Computed values

* 4H-carborundum, S substitutional on C paired with an interstitial F atom (S(C)–F(i)), 4H polytype, charge 0, spin 1/2, on the hexagonal site of C, about Cs symmetry, nucleus: Si with 4 C at 1.88 to 1.89 Å, 2.73 Å from the atom with the most spin: DD-PBE0 on HSE06 geometries (remark: probably depends on the cell's size; a mean over unlike nuclei or directions; the isotropic part lacks core polarization) ²⁹Si Fermi contact term 4.42 MHz, A_dip(²⁹Si) (A∥ = A_iso + 2A_dip) -2.09 MHz
* elemental silicon-I, Au substitutional paired with a Bi substitutional (Au(Si)–Bi(Si)), charge -1, spin 1/2, about C1 symmetry, nucleus: Si with 3 Si at 2.32 to 2.36 Å and 1 Au at 2.37 Å, 3.91 Å from the atom with the most spin: PBEsol on HSE06 geometries (remark: the isotropic part lacks core polarization) ²⁹Si Fermi contact term -54.7 MHz, A_dip(²⁹Si) (A∥ = A_iso + 2A_dip) -15.4 MHz